formula	system	functional	remark	thermochemical threshold Eth(0 K) [eV]
gas-phase dissociative ionization e⁻ + InMe3(OMe2) → InMe3 + Me2O⁺ + 2 e⁻	-	CCSD(T)//ωB97X-D3(BJ)	not checked against measurements	10.50
the gas-phase dissociative electron attachment e⁻ + Co(CF3)(CO)3 → Co(CO)3 + CF3⁻	-	ωB97M-V//ωB97X-D3(BJ)	not checked against measurements; the double hybrid and the other functionals disagree; a ground state's spin is unsure	0.24
gas-phase dissociative ionization e⁻ + Ru(NH2)(hfac)(CO)2 → Ru(hfac)(CO)2⁺ + NH2 + 2 e⁻	hfac: hexafluoroacetylacetonato	PBE0-D3(BJ)//ωB97X-D3(BJ)	not checked against measurements	10.57
gas-phase dissociative ionization e⁻ + Si(NMe2)2(OMe) → Si(NMe2)2⁺ + OCH3 + 2 e⁻	-	CCSD(T)//ωB97X-D3(BJ)	not checked against measurements	10.45
reaction GeCl₃(NSi₂H₆)(g) + e⁻ → GeCl₂(NSi₂H₆)⁺(g) + Cl⁻(g) + e⁻	-	CCSD(T)//ωB97X-D3(BJ)	not checked against measurements	7.88
gas-phase dissociative electron attachment e⁻ + RhCp(vtms) → Rh(vtms)⁻ + Cp	vtms: vinyltrimethylsilane	B2GP-PLYP-D3(BJ)//ωB97X-D3(BJ)	not checked against measurements	2.78
gas-phase dissociative ionization e⁻ + SbCl2(OiPr) → SbCl(OiPr) + Cl⁺ + 2 e⁻	-	CCSD(T)//ωB97X-D3(BJ)	not checked against measurements	16.47
gas-phase dissociative ionization e⁻ + MnCp(CO)2(OH2) → Mn(CO)2(OH2) + Cp⁺ + 2 e⁻	-	ωB97M-V//ωB97X-D3(BJ)	not checked against measurements; the double hybrid and the other functionals disagree; spin-contaminated	12.14
gas-phase reaction e + BH₂(NiPr₂) → BH₂ + NiPr₂⁺ + 2e with rearrangement of the cation	-	CCSD(T)//ωB97X-D3(BJ)	not checked against measurements	10.27
gas-phase dissociative ionization e⁻ + Ru(NH2)(hfac)(CO)2 → Ru(NH2)(CO)2⁺ + hfac + 2 e⁻	hfac: hexafluoroacetylacetonato	B2GP-PLYP-D3(BJ)//ωB97X-D3(BJ)	not checked against measurements; a ground state's spin is unsure	11.88
gas-phase dissociative ionization e⁻ + MoMe6 → MoMe5 + CH3⁺ + 2 e⁻	-	CCSD(T)//ωB97X-D3(BJ)	not checked against measurements	10.90
the gas-phase dissociative ionization e⁻ + Ru(CO)2(tBu-dad) → Ru(CO)(tBu-dad) + CO⁺ + 2 e⁻	tBu-dad: 1,4-di-tert-butyl-1,4-diazabutadiene	PBE0-D3(BJ)//ωB97X-D3(BJ)	not checked against measurements; a ground state's spin is unsure	16.03
gas-phase dissociative electron attachment e⁻ + Cr(CO)4(NCMe) → Cr(CO)4⁻ + MeCN	NCMe: acetonitrile	B2GP-PLYP-D3(BJ)//ωB97X-D3(BJ)	not checked against measurements; spin-contaminated	-0.08
gas-phase dissociative electron attachment e⁻ + La(OEt)3 → La(OEt)2 + OEt⁻	-	PBE0-D3(BJ)//ωB97X-D3(BJ)	not checked against measurements	2.90
gas-phase ion-pair formation e⁻ + ScH(OiPr)2 → Sc(OiPr)2⁺ + H⁻ + e⁻	-	PBE0-D3(BJ)//ωB97X-D3(BJ)	not checked against measurements	7.85
the gas-phase dissociative ionization e⁻ + PtCl2(cod) → PtCl2⁺ + cod + 2 e⁻	cod: 1,5-cyclooctadiene	PBE0-D3(BJ)//ωB97X-D3(BJ)	not checked against measurements	13.82
the gas-phase ion-pair formation e⁻ + TiCl3(hmds) → TiCl2(hmds)⁺ (rearranged) + Cl⁻ + e⁻	hmds: bis(trimethylsilyl)amido	B2GP-PLYP-D3(BJ)//ωB97X-D3(BJ)	not checked against measurements	6.97
gas-phase ion-pair formation e⁻ + YCp2(SH) → YCp2⁺ + SH⁻ + e⁻	-	B2GP-PLYP-D3(BJ)//ωB97X-D3(BJ)	not checked against measurements	6.88
gas-phase ion-pair formation e⁻ + ScCp2(SiH3) → ScCp2⁺ + SiH3⁻ + e⁻	-	PBE0-D3(BJ)//ωB97X-D3(BJ)	not checked against measurements	6.26
gas-phase dissociative electron attachment e⁻ + LaEt2(NH2) → LaEt2⁻ (rearranged) + NH2	-	r2SCAN-D4//ωB97X-D3(BJ)	not checked against measurements	3.33
dissociative electron attachment to gas-phase AlF₃(THF) yielding F⁻ and AlF₂(THF)	thf: tetrahydrofuran	CCSD(T)//ωB97X-D3(BJ)	not checked against measurements	3.88
the gas-phase ion-pair formation e⁻ + Ti(tBu)(OMe)3 → Ti(OMe)3⁻ + tBu⁺ + e⁻	-	B2GP-PLYP-D3(BJ)//ωB97X-D3(BJ)	not checked against measurements	8.95
electron-impact fragmentation of Cr(C₆H₆)(CO)₃ gas into the anion Cr(C₆H₆)(CO)₂⁻ and the cation CO⁺	-	B2GP-PLYP-D3(BJ)//ωB97X-D3(BJ)	not checked against measurements; the double hybrid and the other functionals disagree; spin-contaminated	16.64
gas-phase dissociative electron attachment e⁻ + TeMe(OtBu) → Te(OtBu)⁻ + CH3	-	ωB97M-V//ωB97X-D3(BJ)	not checked against measurements	0.40